Computed values

Q: What does PBE give for BaSrCr2Se4 in Pmmn?
A: The largest local moment is 3.08 μ_B, the μ_0M_s is 0.00 T and the lowest energy among non-FM spin configurations, referenced to FM is -276 meV per magnetic atom.

Task: estimate the HSE06 result for the thallium ytterbium iodide TlYbI3 in R-3, rhombohedral.
Answer: computed min. direct gap 3.02 eV

Q: What does HSE06 give for the potassium sodium sulfide KNaS in Pnma, orthorhombic?
A: The computed VBM–CBM gap is 3.7 eV.

Task: estimate the r²SCAN+rVV10 result for Tl2SiTe3 in P-1, triclinic.
Answer: V/N 34 Å3/atom

Q: What does PBEsol give for the barium tin sulfide BaSnS2 in P2_1/c, monoclinic?
A: The PBEsol orientation-averaged coefficient of linear thermal expansion α at 300 K in the full quasiharmonic approximation is 16.0 ×10⁻⁶ K⁻¹ and the fraction of the positive contribution to thermal expansion canceled by modes with negative Grüneisen parameters at 300 K (PBEsol) is 7 %.

Task: estimate the r2SCAN result for RbKLaNbO5 in P4/nmm.
Answer: computed VBM–CBM gap 4.2 eV

Q: What does r²SCAN+rVV10 give for Ba2Ge in Fm-3m?
A: The enthalpy of formation is -0.6 eV atom⁻¹.

Task: estimate the HSE06 result for K2AgP in Cmcm.
Answer: computed min. direct gap 1.94 eV, ρ 3.14 g cm⁻³ and signed distance to the hull of all other phases (positive above) -39 meV atom⁻¹

In experiments on Sb2Te3 (R-3m), the density is 6.5 g/cm³ (300 K).
Q: What does r²SCAN+D4 give for antimony telluride (Sb2Te3) in Pnma, orthorhombic?
A: The ρ is 6.41 g cm⁻³, the signed distance to the hull of all other phases (positive above) is 115 meV atom⁻¹ and the density of states at the Fermi energy is 0.23 per eV per atom.

Task: estimate the HSE06 with spin-orbit coupling result for Cu2MgSiTe4 in I-42m, tetragonal.
Answer: computed VBM–CBM gap 1.4 eV

Q: What does HSE06 give for Na3AsF6 in C2/m, monoclinic?
A: The computed VBM–CBM gap is 6.6 eV.

Task: estimate the r2SCAN result for Be4AlC2N in P-3m1, trigonal.
Answer: modulus of rigidity 150 GPa and tensile modulus 357 GPa

Q: What does PBE0 give for barium hexafluoroplumbate (BaPbF6) in R-3m, rhombohedral?
A: The net spin moment is 0.0 μ_B/atom.

Q: What does r²SCAN+U give for the sodium cobalt fluoride Na2CoF4 in Fd-3m, cubic?
A: The enthalpy of formation is -2.7 eV atom⁻¹.

Task: estimate the r2SCAN result for NaMn2H3O in I-4m2.
Answer: V/N 11 Å3/atom

Task: estimate the r2SCAN result for intermetallic LaPt in Cmcm, orthorhombic (non-spin-polarized).
Answer: V/N 25 Å3/atom

Q: What does PBE0 give for the lead magnesium fluoride Pb2MgF6 in I4/mmm, tetragonal?
A: The V/N is 14 Å3/atom.

Q: What does HSE06 give for CsLiBr2 in P4/nmm?
A: The computed min. direct gap is 5.84 eV.

Q: What does r²SCAN+rVV10 give for double perovskite Cs2BiInBr6 in Fm-3m?
A: The ρ is 4.47 g cm⁻³, the signed distance to the hull of all other phases (positive above) is 75 meV atom⁻¹ and the E_coh is 2.90 eV atom⁻¹.

Q: What does r2SCAN give for the hafnium bismuth nitride Hf5Bi3N in P6_3/mcm, hexagonal?
A: The V/N is 20 Å3/atom.

Task: estimate the r2SCAN result for barium zirconium borate (BaZr(BO3)2) in R-3c, rhombohedral.
Answer: modulus of rigidity 35.8 GPa and tensile modulus 96 GPa

Task: estimate the r2SCAN result for RbZr2HTe2 in P4/mmm.
Answer: V/N 27 Å3/atom

Q: What does r²SCAN+rVV10 give for Mg2ThSe4 in Cccm?
A: The ρ is 5.67 g cm⁻³, the signed distance to the hull of all other phases (positive above) is 118 meV atom⁻¹ and the E_coh is 4.57 eV atom⁻¹.

Task: estimate the r²SCAN+U result for the barium zinc uranium oxide Ba2ZnUO6 in Fm-3m, cubic.
Answer: ρ 7.55 g cm⁻³ and signed distance to the hull of all other phases (positive above) 8 meV atom⁻¹

Task: estimate the r2SCAN result for EuYON in P4/nmm, tetragonal.
Answer: enthalpy of formation -2.5 eV atom⁻¹

Task: estimate the PBE result for the scandium copper silicide ScCu2Si2 in I4/mmm, tetragonal.
Answer: V/N 15 Å3/atom

Task: estimate the r2SCAN result for intermetallic KLi2Bi in Fm-3m, cubic.
Answer: ρ 4.40 g cm⁻³, signed distance to the hull of all other phases (positive above) 61 meV atom⁻¹ and E_coh 2.12 eV atom⁻¹

Task: estimate the HSE06 result for the lithium gold oxide LiAuO2 in Pmna, orthorhombic.
Answer: enthalpy of formation -0.8 eV atom⁻¹

Q: What does r²SCAN+rVV10 give for the lithium calcium iodide Li2CaI4 in Pmn2_1, orthorhombic?
A: The net spin moment is 0.0 μ_B/atom.

Task: estimate the r2SCAN result for the lanthanum manganese ruthenium silicide La2Mn3RuSi4 in C2/m, monoclinic.
Answer: ρ 5.99 g cm⁻³, signed distance to the hull of all other phases (positive above) 15 meV atom⁻¹, E_coh 4.95 eV atom⁻¹ and density of states at the Fermi energy 0.45 per eV per atom

Q: What does r²SCAN+rVV10 give for the sodium silver tantalum telluride NaAg2TaTe4 in P-42m, tetragonal?
A: The enthalpy of formation is -0.4 eV atom⁻¹.

Q: What does PBE give for VMn2B2C in Cmmm?
A: The ρ is 6.30 g cm⁻³, the signed distance to the hull of all other phases (positive above) is 13 meV atom⁻¹, the E_coh is 6.08 eV atom⁻¹ and the density of states at the Fermi energy is 0.58 per eV per atom.